| Formula | Case | Functional | Remark | Result |
|---|---|---|---|---|
| Al2O3(0001) (α phase, clean surface) | ordered monolayer of the thiol C7H8S (R-SH → RS* + H*, R = benzyl, H* on a surface anion), molecular coverage 2.56 nm⁻², 1 per periodic cell | BEEF-vdW on rev-vdW-DF2 geometries | this kind of calculation missed its lab check; such changes were mostly too negative | vacuum level shift ΔE_vac on coating, excluding band bending -0.90 eV |
| unpassivated (110) face of rutile-structured TiO2 | ordered monolayer of the thiol C11H22S (R-SH → RS* + H*, R = undec-10-enyl, H* on a surface anion), molecular coverage 5.23 nm⁻², 2 per periodic cell | rev-vdW-DF2 | this kind of calculation missed its lab check; sensitive to the slab's thickness; such changes were mostly too negative; not every molecule is bonded to the surface; protons moved, so the layer isn't quite the equation's product | vacuum level shift ΔE_vac on coating, excluding band bending -0.59 eV |
| pristine Pt(111) | ordered monolayer of the phosphonic acid C11H23O3P (R-PO(OH)2 → RPO3H* + ½ H2, R = undec-10-enyl), molecular coverage 4.28 nm⁻², 2 per periodic cell | BEEF-vdW on rev-vdW-DF2 geometries | this kind of calculation missed its lab check; such changes were mostly too negative | change in work function after coating (Δφ) -1.70 eV |